Calculated properties

r²SCAN+rVV10 predicts that rhombohedral cesium potassium neptunium chloride Cs2KNpCl6 (R-3m) has a magnetic moment per atom of 0.40 μB per atom.
r2SCAN predicts that rhombohedral cesium lead plutonium oxide CsPb2PuO6 (R3) has a magnetic moment per atom of 0.00 μB per atom.
r²SCAN+rVV10 gives triclinic C24H24Cu2N6O12 (P-1) a magnetic moment per atom of 0.00 μB per atom.
r2SCAN predicts that tetragonal La3Mg2In intermetallic (P4/mmm) has a magnetic moment per atom of 0.03 μB per atom.
r²SCAN+rVV10 predicts that rhombohedral rubidium lanthanum uranium selenide Rb3La3USe8 (R-3m) has a magnetic moment per atom of 0.00 μB per atom.
r²SCAN+U+rVV10 predicts that K2CrCl6 (Fm-3m) has a magnetic moment per atom of 0.22 μB per atom.
r2SCAN predicts that tetragonal Ti12CoAl3 intermetallic (P4/mmm) has a magnetic moment per atom of 0.00 μB per atom.
r2SCAN predicts that tetragonal V8W intermetallic (I4/mmm) has a magnetic moment per atom of 0.00 μB per atom.
r2SCAN gives cubic CGa2Mn6N (Fm-3m) a magnetic moment per atom of 0.00 μB per atom.
r²SCAN+U gives TlCuAlF6 (C2) a magnetic moment per atom of 0.11 μB per atom.
r2SCAN gives CrPd4 (I4/m) a magnetic moment per atom of 0.00 μB per atom.
r²SCAN+U predicts that tavorite FFeLiO4S (P-1) has a magnetic moment per atom of 0.00 μB per atom.
r2SCAN gives V3Mn2Ni (P4/mmm) a magnetic moment per atom of 0.30 μB per atom.
r²SCAN+U predicts that Cs2Ba2NpO6 (C2/m) has a magnetic moment per atom of 0.09 μB per atom.
r2SCAN gives tetragonal Ni2VGa intermetallic (P4/mmm) a magnetic moment per atom of 0.56 μB per atom.
r²SCAN+rVV10 gives monoclinic CuO5Se2 (C2/c) a magnetic moment per atom of 0.00 μB per atom.
r2SCAN gives CrZr2S4 (C2/m) a magnetic moment per atom of 0.00 μB per atom.
r²SCAN+U predicts that NiReF6 (R-3) has a magnetic moment per atom of 0.12 μB per atom.
r2SCAN predicts that monoclinic As2CeP3 (P21/m) has a magnetic moment per atom of 0.00 μB per atom.
r²SCAN+U+rVV10 gives monoclinic sodium thallium cobalt chloride NaTlCo2Cl6 (C2/c) a magnetic moment per atom of 0.00 μB per atom.
r2SCAN predicts that tetragonal Sc4PdZn intermetallic (P4/mmm) has a magnetic moment per atom of 0.00 μB per atom.
r2SCAN gives monoclinic silver scandium uranium sulfide Ag2Sc2US6 (C2/m) a magnetic moment per atom of 0.00 μB per atom.
r²SCAN+U predicts that BaMgVF7 (P21/c) has a magnetic moment per atom of 0.20 μB per atom.
r2SCAN gives hexagonal TiVNi6 intermetallic (P-6m2) a magnetic moment per atom of 0.12 μB per atom.